Relaxed structures from a DFT study of Si on Sb's site at the Al core of the 30° Shockley partial in AlSb (F-43m)

They can include metastable forms and reference structures, such as a clean host or a free molecule. Learned potentials proposed many of the starting structures, and made any amorphous part.

The defect in the dipole's cell (Al288Sb287Si, charge +1), relaxed in r2SCAN:
576
Lattice="23.3494 -21.4254 1.0394 22.1577 21.4254 -0.9375 0 0 17.4789" pbc="T T T"
Sb 13.611 10.25 -0.401
Al 16.153 11.131 -0.264
Al 31.312 11.118 -0.309
Sb 18.733 6.687 -0.211
Sb 26.333 6.671 -0.167
Al 28.859 7.55 -0.212
Al 21.265 7.565 -0.174
Sb 21.233 10.24 -0.193
Sb 28.8 10.221 -0.237
Al 23.76 11.122 -0.186
Sb 16.182 13.814 -0.237
Sb 23.757 13.799 -0.152
Al 18.721 14.697 -0.163
Al 26.278 14.685 -0.183
Sb 23.883 3.109 -0.084
Al 18.805 4.014 -0.137
Al 26.402 3.999 -0.106
Sb 18.79 17.377 -0.07
Sb 26.3 17.363 -0.102
Al 24.009 0.436 0.045
Al 16.575 0.458 0.047
Al 21.329 18.283 -0.045
Sb 14.119 -0.488 0.134
Al 14.143 -3.171 0.298
Al 29.273 -3.117 0.256
Sb 31.91 -7.562 0.422
Sb 34.46 -3.911 0.418
Al 11.688 -6.873 0.502
Al 34.441 -6.615 0.524
Sb 11.714 -4.241 0.507
Sb 9.142 -7.647 0.645
Al 6.646 -3.153 0.768
Al 37.017 -3.062 0.906
Sb 6.697 -0.459 0.926
Al 4.248 0.486 1.039
Sb 44.899 -0.461 1.162
Al 42.399 0.449 1.23
Sb 4.605 3.144 1.311
Sb 37.188 -0.401 1.373
Al 7.175 4.013 1.387
Sb 7.235 6.692 1.491
Al 37.562 4.095 1.602
Sb 37.586 6.75 1.698
Al 9.788 7.548 1.7
Sb 12.44 3.073 1.822
Sb 32.579 10.232 1.845
Al 12.342 11.171 1.76
Sb 35.058 3.285 1.851
Sb 14.912 6.684 1.867
Sb 17.43 10.248 1.934
Sb 10.437 -0.673 1.993
Al 14.969 4.006 1.952
Al 30.182 4.015 2.026
Sb 22.534 6.674 2.019
Sb 30.146 6.685 1.961
Al 17.449 7.569 1.96
Al 25.059 7.555 2.013
Al 32.698 7.554 1.977
Sb 25.019 10.23 1.996
Al 19.964 11.13 1.99
Al 27.542 11.108 1.957
Sb 19.979 13.809 2.026
Sb 27.525 13.782 1.984
Al 22.508 14.697 2.043
Sb 32.747 -0.452 2.126
Sb 20.081 3.117 2.071
Sb 27.672 3.108 2.082
Al 22.607 4.001 2.087
Sb 22.56 17.375 2.135
Al 25.085 18.281 2.11
Sb 25.311 -0.456 2.225
Al 20.242 0.448 2.245
Al 27.826 0.438 2.189
Al 22.913 -17.386 2.346
Sb 17.734 -0.448 2.292
Al 12.821 0.447 2.251
Sb 20.394 -18.295 2.385
Sb 22.986 -14.712 2.437
Al 25.515 -13.821 2.447
Al 22.99 -6.687 2.448
Sb 22.932 -4.012 2.375
Al 17.879 -3.122 2.403
Al 25.455 -3.127 2.382
Al 17.939 -13.807 2.508
Sb 17.971 -11.137 2.536
Sb 25.544 -11.144 2.48
Al 28.078 -10.259 2.528
Al 20.487 -10.248 2.482
Sb 20.47 -7.574 2.465
Sb 28.072 -7.582 2.5
Sb 15.378 -4.033 2.498
Sb 30.566 -4.012 2.482
Al 33.09 -3.075 2.535
Al 15.419 -6.71 2.551
Al 30.605 -6.689 2.582
Al 10.402 -3.288 2.619
Al 35.051 0.739 2.627
Sb 33.164 -11.18 2.688
Al 12.93 -10.299 2.691
Sb 12.923 -7.633 2.712
Sb 35.713 -7.557 2.74
Al 7.88 -6.763 2.841
Sb 7.887 -4.096 2.902
Al 38.261 -6.7 2.975
Al 8.162 0.456 2.997
Sb 38.321 -4.018 3.067
Al 40.882 -3.144 3.16
Sb 3.08 -0.461 3.233
Al 0.587 0.46 3.296
Sb 41.147 -0.473 3.395
Al 38.648 0.408 3.507
Sb 8.5 3.083 3.557
Sb 38.792 3.105 3.742
Al 11.078 3.911 3.94
Sb 11.074 6.615 3.914
Al 36.163 7.547 3.864
Al 33.871 4.387 4.001
Si 33.831 6.809 4.005
Al 13.609 7.553 4.028
Sb 13.611 10.249 3.97
Al 31.332 11.127 4.038
Al 28.856 7.554 4.136
Sb 28.812 10.231 4.127
Al 16.15 11.137 4.107
Sb 16.171 13.823 4.136
Sb 16.258 3.115 4.178
Sb 31.475 3.128 4.191
Al 18.794 4.003 4.237
Sb 18.727 6.679 4.16
Sb 26.331 6.673 4.195
Al 21.259 7.561 4.197
Sb 21.233 10.239 4.176
Al 23.761 11.124 4.183
Sb 23.769 13.804 4.217
Al 18.711 14.699 4.212
Al 26.293 14.693 4.185
Al 31.539 0.435 4.335
Sb 23.883 3.11 4.281
Al 26.399 4 4.256
Sb 18.77 17.379 4.312
Sb 26.343 17.375 4.265
Al 21.307 18.281 4.33
Sb 21.54 -0.452 4.419
Sb 29.037 -0.453 4.418
Al 24.047 0.439 4.4
Al 16.41 0.45 4.445
Sb 24.16 -18.288 4.527
Al 26.698 -17.383 4.543
Al 19.133 -17.394 4.581
Sb 26.777 -14.708 4.636
Al 21.722 -13.818 4.628
Sb 24.26 -7.576 4.642
Sb 19.15 -4.021 4.584
Sb 26.736 -4.018 4.59
Al 21.662 -3.126 4.551
Al 29.264 -3.117 4.633
Sb 13.88 -0.47 4.561
Sb 19.204 -14.717 4.67
Al 29.318 -13.823 4.706
Sb 21.747 -11.141 4.664
Sb 29.358 -11.141 4.727
Al 16.695 -10.272 4.728
Al 24.273 -10.253 4.661
Sb 16.692 -7.597 4.718
Al 19.203 -6.696 4.651
Al 26.79 -6.694 4.67
Al 14.1 -3.141 4.672
Sb 14.203 -11.205 4.831
Al 31.899 -10.253 4.848
Sb 31.915 -7.559 4.791
Sb 34.479 -3.91 4.781
Al 11.628 -6.7 4.877
Al 34.449 -6.616 4.89
Sb 11.592 -4.001 4.892
Sb 9.134 -7.627 5.01
Al 6.712 -3.159 5.133
Sb 6.975 -0.475 5.239
Al 35.099 0.734 5.247
Al 37.057 -3.098 5.253
Al 4.447 0.455 5.371
Sb 44.817 -0.461 5.556
Al 42.318 0.453 5.635
Sb 37.419 -0.47 5.715
Sb 4.636 3.128 5.67
Al 7.194 4.004 5.738
Sb 7.246 6.686 5.848
Al 37.583 4.095 5.935
Sb 37.592 6.749 5.995
Al 32.686 7.559 6.032
Sb 35.088 3.253 6.104
Al 9.794 7.548 6.062
Al 12.342 11.172 6.129
Sb 12.4 3.048 6.216
Sb 14.899 6.665 6.242
Sb 32.575 10.235 6.206
Al 14.947 3.981 6.331
Al 30.165 4.022 6.337
Sb 30.143 6.692 6.306
Al 17.439 7.559 6.33
Sb 17.427 10.241 6.3
Al 27.541 11.103 6.318
Sb 20.087 3.117 6.437
Sb 27.658 3.109 6.448
Sb 22.535 6.674 6.387
Al 25.059 7.554 6.376
Sb 25.019 10.228 6.363
Al 19.963 11.124 6.358
Sb 19.981 13.804 6.39
Sb 27.52 13.776 6.359
Al 22.511 14.696 6.407
Sb 32.962 -0.396 6.485
Al 22.61 4.001 6.454
Sb 22.569 17.375 6.493
Al 25.094 18.285 6.464
Sb 17.763 -0.455 6.593
Sb 25.278 -0.46 6.614
Al 20.263 0.448 6.578
Al 27.782 0.438 6.586
Al 22.901 -17.385 6.719
Sb 20.376 -18.294 6.758
Sb 22.979 -14.71 6.807
Al 25.509 -13.812 6.818
Sb 25.545 -11.136 6.849
Sb 20.467 -7.573 6.841
Al 22.988 -6.689 6.821
Sb 15.381 -4.04 6.838
Sb 22.927 -4.014 6.752
Sb 30.591 -3.991 6.846
Al 17.88 -3.128 6.757
Al 25.45 -3.13 6.756
Al 12.668 0.429 6.804
Al 17.944 -13.802 6.856
Sb 17.972 -11.133 6.905
Al 28.08 -10.251 6.9
Al 20.488 -10.247 6.853
Sb 28.081 -7.571 6.869
Al 15.424 -6.716 6.902
Al 30.617 -6.674 6.949
Al 33.122 -3.045 6.892
Al 12.926 -10.303 6.996
Sb 12.925 -7.639 7.004
Sb 33.166 -11.181 7.056
Sb 35.709 -7.556 7.113
Al 7.875 -6.774 7.217
Al 10.376 -3.282 7.194
Sb 7.866 -4.111 7.309
Al 38.254 -6.697 7.356
Sb 38.302 -4.012 7.464
Al 40.86 -3.134 7.543
Sb 3.123 -0.454 7.525
Al 0.624 0.461 7.611
Al 8.004 0.485 7.554
Sb 10.372 -0.663 7.81
Sb 41.047 -0.454 7.815
Sb 8.462 3.115 7.948
Al 38.536 0.476 7.967
Sb 38.767 3.148 8.123
Al 36.352 7.603 8.214
Al 11.056 3.927 8.323
Al 33.877 4.07 8.335
Sb 11.064 6.626 8.288
Sb 33.838 6.734 8.318
Sb 13.611 10.25 8.339
Al 13.604 7.555 8.399
Al 31.31 11.116 8.39
Sb 16.279 3.115 8.545
Sb 31.398 3.136 8.541
Sb 18.733 6.687 8.529
Al 28.854 7.549 8.488
Sb 21.233 10.24 8.547
Sb 28.799 10.221 8.496
Al 16.153 11.131 8.475
Sb 16.181 13.816 8.501
Al 31.61 0.476 8.623
Al 18.804 4.014 8.603
Al 26.396 3.999 8.626
Sb 26.329 6.671 8.561
Al 21.264 7.565 8.565
Al 23.76 11.122 8.551
Sb 23.757 13.799 8.588
Al 18.72 14.698 8.576
Al 26.278 14.685 8.554
Sb 26.3 17.363 8.638
Sb 23.879 3.108 8.653
Sb 18.789 17.379 8.669
Al 21.328 18.283 8.694
Sb 29.101 -0.452 8.753
Sb 21.493 -0.45 8.799
Al 24.007 0.436 8.782
Al 16.575 0.458 8.786
Sb 24.169 -18.288 8.886
Al 26.708 -17.386 8.897
Al 21.649 -3.122 8.923
Sb 14.119 -0.489 8.874
Al 19.128 -17.387 8.955
Sb 19.193 -14.711 9.034
Sb 26.78 -14.71 8.995
Al 21.717 -13.818 8.996
Sb 21.75 -11.142 9.033
Al 24.275 -10.252 9.032
Sb 24.265 -7.575 9.011
Al 19.194 -6.689 9.023
Al 26.794 -6.691 9.039
Sb 19.134 -4.013 8.956
Sb 26.743 -4.014 8.957
Al 14.142 -3.172 9.037
Al 29.274 -3.119 8.996
Al 29.324 -13.834 9.068
Sb 29.358 -11.149 9.094
Al 16.699 -10.258 9.097
Sb 16.68 -7.583 9.091
Sb 14.187 -11.147 9.19
Al 31.898 -10.258 9.216
Sb 31.91 -7.563 9.161
Al 11.687 -6.874 9.236
Sb 11.713 -4.242 9.246
Sb 34.461 -3.915 9.157
Al 34.442 -6.619 9.264
Sb 9.141 -7.648 9.375
Al 6.647 -3.153 9.508
Al 37.018 -3.071 9.644
Sb 6.697 -0.459 9.668
Al 4.249 0.486 9.779
Sb 44.893 -0.459 9.899
Al 42.391 0.451 9.968
Sb 37.186 -0.411 10.11
Sb 4.605 3.144 10.05
Al 7.175 4.013 10.128
Sb 7.235 6.692 10.231
Al 37.571 4.085 10.343
Sb 37.613 6.742 10.395
Al 9.788 7.548 10.439
Sb 35.069 3.249 10.548
Al 32.598 7.612 10.527
Al 12.342 11.17 10.5
Sb 12.441 3.073 10.563
Sb 14.913 6.684 10.607
Sb 32.571 10.272 10.568
Sb 10.437 -0.672 10.736
Al 14.969 4.006 10.692
Al 30.169 4.004 10.75
Sb 30.102 6.678 10.683
Al 17.45 7.57 10.7
Al 25.062 7.556 10.746
Sb 17.43 10.249 10.673
Sb 25.019 10.23 10.734
Al 19.965 11.13 10.729
Al 27.54 11.109 10.688
Sb 27.526 13.782 10.722
Sb 20.082 3.118 10.81
Sb 27.66 3.107 10.817
Al 22.606 4.001 10.826
Sb 22.536 6.675 10.758
Sb 19.978 13.81 10.765
Al 22.508 14.697 10.782
Al 25.085 18.281 10.849
Sb 32.737 -0.462 10.865
Al 27.817 0.436 10.927
Sb 22.56 17.376 10.874
Sb 25.305 -0.458 10.963
Sb 17.734 -0.448 11.031
Al 12.822 0.447 10.992
Al 20.242 0.448 10.985
Sb 20.389 -18.295 11.12
Al 22.911 -17.386 11.082
Sb 22.93 -4.013 11.115
Al 17.879 -3.122 11.142
Al 25.453 -3.129 11.122
Sb 22.982 -14.712 11.172
Al 17.964 -13.803 11.238
Al 25.513 -13.821 11.184
Sb 25.543 -11.145 11.219
Al 20.49 -10.247 11.221
Sb 20.47 -7.573 11.204
Sb 28.071 -7.583 11.239
Al 22.991 -6.687 11.187
Sb 15.378 -4.032 11.237
Sb 30.563 -4.015 11.222
Sb 17.974 -11.134 11.271
Al 28.077 -10.261 11.267
Al 15.42 -6.709 11.287
Al 30.604 -6.692 11.322
Al 33.09 -3.084 11.275
Sb 33.164 -11.181 11.428
Al 12.939 -10.296 11.409
Sb 12.923 -7.631 11.448
Al 10.402 -3.287 11.357
Al 35.048 0.715 11.365
Sb 35.713 -7.558 11.48
Al 7.881 -6.766 11.573
Sb 7.889 -4.099 11.64
Al 38.261 -6.703 11.716
Al 8.162 0.456 11.737
Sb 38.321 -4.021 11.808
Al 40.881 -3.144 11.9
Sb 3.077 -0.46 11.971
Al 0.584 0.46 12.034
Sb 41.144 -0.473 12.135
Al 38.642 0.401 12.251
Sb 8.5 3.083 12.296
Sb 38.796 3.1 12.484
Al 36.364 7.608 12.603
Al 11.078 3.911 12.68
Al 33.873 4.18 12.745
Sb 11.073 6.615 12.654
Sb 33.827 6.816 12.74
Sb 13.611 10.249 12.71
Al 13.609 7.553 12.768
Al 16.15 11.137 12.847
Al 31.318 11.132 12.776
Sb 16.259 3.115 12.918
Sb 31.431 3.102 12.925
Sb 18.73 6.679 12.9
Sb 26.329 6.672 12.934
Al 21.264 7.562 12.937
Al 28.846 7.565 12.875
Sb 21.235 10.239 12.916
Sb 28.804 10.237 12.867
Al 23.763 11.124 12.922
Sb 16.171 13.823 12.877
Al 26.294 14.693 12.924
Sb 23.883 3.11 13.02
Al 18.796 4.004 12.977
Al 26.397 3.999 12.997
Sb 23.77 13.804 12.956
Al 18.711 14.699 12.951
Sb 26.344 17.375 13.003
Al 24.045 0.44 13.14
Al 31.523 0.408 13.076
Sb 18.77 17.379 13.052
Al 21.306 18.281 13.07
Sb 21.539 -0.451 13.158
Sb 29.021 -0.463 13.156
Al 16.41 0.451 13.184
Sb 24.156 -18.287 13.265
Al 19.137 -17.394 13.321
Al 26.696 -17.383 13.281
Sb 19.152 -4.017 13.323
Sb 26.731 -4.023 13.329
Al 21.662 -3.124 13.291
Sb 13.881 -0.47 13.301
Sb 19.208 -14.717 13.41
Sb 26.773 -14.707 13.374
Al 21.726 -13.819 13.367
Al 29.316 -13.823 13.444
Sb 21.747 -11.142 13.404
Al 24.273 -10.254 13.4
Sb 24.258 -7.578 13.381
Al 19.209 -6.691 13.391
Al 26.788 -6.697 13.41
Al 14.101 -3.14 13.411
Al 29.257 -3.125 13.373
Sb 29.357 -11.141 13.466
Al 16.718 -10.257 13.469
Sb 16.698 -7.586 13.458
Sb 31.915 -7.56 13.53
Sb 34.482 -3.911 13.522
Sb 14.214 -11.162 13.569
Al 31.898 -10.254 13.588
Al 11.63 -6.7 13.616
Al 34.449 -6.616 13.63
Sb 11.593 -4.001 13.631
Sb 9.134 -7.624 13.749
Al 6.714 -3.162 13.872
Al 37.062 -3.101 13.997
Sb 6.974 -0.476 13.977
Al 35.109 0.717 13.983
Al 4.445 0.455 14.109
Sb 44.815 -0.46 14.295
Al 42.316 0.453 14.377
Sb 4.634 3.128 14.409
Sb 37.427 -0.476 14.463
Al 7.193 4.004 14.476
Sb 7.245 6.686 14.587
Al 37.6 4.084 14.685
Sb 37.626 6.743 14.772
Al 9.793 7.548 14.801
Sb 35.114 3.233 14.879
Al 12.342 11.173 14.869
Sb 12.4 3.049 14.955
Sb 14.9 6.665 14.981
Al 32.596 7.622 14.972
Sb 17.427 10.24 15.04
Sb 32.57 10.28 14.959
Al 14.947 3.981 15.07
Al 30.163 4.008 15.096
Sb 22.54 6.675 15.129
Sb 30.1 6.681 15.058
Al 17.44 7.559 15.069
Al 25.066 7.554 15.122
Sb 25.019 10.228 15.104
Al 19.963 11.124 15.097
Al 27.541 11.105 15.066
Sb 19.982 13.804 15.13
Sb 27.521 13.777 15.1
Al 22.511 14.696 15.147
Sb 32.959 -0.397 15.219
Sb 20.089 3.118 15.178
Sb 27.655 3.107 15.189
Al 22.613 4.002 15.196
Sb 22.568 17.375 15.232
Al 25.093 18.285 15.203
Sb 17.764 -0.453 15.333
Al 20.265 0.449 15.318
Al 27.777 0.435 15.329
Sb 25.275 -0.461 15.354
Sb 20.376 -18.294 15.5
Al 22.9 -17.384 15.458
Sb 22.978 -14.71 15.55
Sb 22.926 -4.015 15.491
Al 17.881 -3.126 15.497
Al 25.448 -3.131 15.496
Al 12.667 0.43 15.542
Al 17.972 -13.801 15.61
Al 25.508 -13.813 15.559
Sb 17.976 -11.131 15.649
Sb 25.545 -11.136 15.589
Al 28.08 -10.252 15.64
Al 20.492 -10.246 15.595
Sb 20.468 -7.573 15.581
Sb 28.081 -7.572 15.609
Al 15.426 -6.713 15.644
Al 22.989 -6.689 15.561
Sb 15.381 -4.038 15.578
Sb 30.589 -3.992 15.586
Al 33.12 -3.045 15.631
Sb 12.926 -7.635 15.745
Al 30.617 -6.674 15.689
Sb 33.166 -11.181 15.796
Al 12.939 -10.298 15.757
Sb 35.709 -7.555 15.853
Al 10.377 -3.281 15.933
Al 7.876 -6.776 15.962
Sb 7.867 -4.112 16.05
Al 38.255 -6.698 16.099
Sb 38.302 -4.014 16.208
Al 40.861 -3.133 16.285
Sb 3.123 -0.454 16.263
Al 8.003 0.485 16.292
Al 0.624 0.461 16.35
Sb 10.371 -0.662 16.546
Sb 41.055 -0.455 16.56
Al 38.547 0.475 16.709
Sb 8.461 3.115 16.686
Sb 38.777 3.149 16.872
Sb 11.064 6.626 17.027
Al 36.358 7.602 16.981
Al 11.055 3.927 17.061
Al 33.885 4.068 17.105
Sb 33.847 6.735 17.142
Al 13.604 7.556 17.138
Sb 16.279 3.115 17.284
Sb 31.405 3.137 17.29
Al 31.612 0.477 17.365
Sb 29.105 -0.451 17.491
Sb 21.495 -0.449 17.54
Sb 24.169 -18.288 17.626
Al 26.707 -17.386 17.637
Al 19.133 -17.388 17.702
Sb 26.78 -14.71 17.735
Al 21.719 -13.818 17.744
Sb 19.135 -4.012 17.696
Sb 26.743 -4.014 17.696
Al 21.649 -3.122 17.662
Sb 19.199 -14.712 17.792
Al 29.324 -13.834 17.807
Sb 21.751 -11.142 17.775
Sb 29.358 -11.149 17.833
Al 16.7 -10.258 17.841
Al 24.276 -10.252 17.772
Sb 16.68 -7.583 17.832
Sb 24.265 -7.575 17.751
Al 19.194 -6.688 17.763
Al 26.794 -6.69 17.778
Sb 14.188 -11.147 17.947
Al 31.898 -10.257 17.956
